Calculated properties

rev-vdW-DF2//r2SCAN+rVV10 predicts that triisobutylaluminium adsorbed on a full inhibitor layer of aniline (bound by aniline → C6H6N* + ½ H2; 1.9 per nm²), less one molecule per cell, on pristine Ru(0001) (in-plane cell area 1.57 nm²) (remark: not checked against measurements) has a molecular adsorption energy (negative if bound) of -1.92 eV.
r2SCAN+rVV10 gives HfCl4 adsorbed on a full inhibitor layer of hexafluoroacetylacetone (enol) (bound by Hhfac + OH* → C5HO2F6* + H2O; 2.5 per nm²), less one molecule per cell, on amorphous HfO2 with 6.7 OH/nm² (in-plane cell area 1.19 nm²) (remark: not checked against measurements; includes a rearrangement of the surface; one patch of a glass that a learned potential made; the reference layer relaxed to a lower form) a molecular adsorption energy (negative if bound) of -1.62 eV.
r2SCAN+rVV10 predicts that MoCl5 adsorbed on a full inhibitor layer of octylphosphonic acid (bound by OctPO3H2 → PC8H18O3* + ½ H2; 5.4 per nm²) on pristine W(110) (in-plane cell area 1.48 nm²) (remark: not checked against measurements; the adsorbed precursor is ionized, so this holds only at about one per cell) has a molecular adsorption energy (negative if bound) of -1.70 eV.
optB88-vdW//r2SCAN+rVV10 predicts that (1-ethyl-1,4-cyclohexadiene)(ethylbenzene)ruthenium adsorbed on TiN(111) ending in a complete oxygen layer at the would-be nitrogen sites, with every third O atom bonded to H (in-plane cell area 0.93 nm²) (remark: not checked against measurements; crowded by its periodic images) has a molecular adsorption energy (negative if bound) of -1.60 eV.
rev-vdW-DF2//r2SCAN+rVV10 predicts that bis(1-dimethylamino-2-propoxo)copper adsorbed on a full inhibitor layer of (dimethylamino)trimethylsilane (bound by SiMe3(NMe2) + H* → SiC3H9* + C2H7N; 2.8 per nm²) on amorphous SiO2 with 4.1 OH/nm² (in-plane cell area 1.45 nm²) (remark: not checked against measurements; crowded by its periodic images; one patch of a glass that a learned potential made; the slab has a lower form) has a molecular adsorption energy (negative if bound) of -0.61 eV.
r2SCAN+rVV10 gives MoO2Cl2 adsorbed on a full inhibitor layer of aniline (bound by aniline → C6H6N* + ½ H2; 3.7 per nm²), less one molecule per cell, on pristine Cu(110) (in-plane cell area 1.08 nm²) (remark: not checked against measurements) a molecular adsorption energy (negative if bound) of -2.87 eV.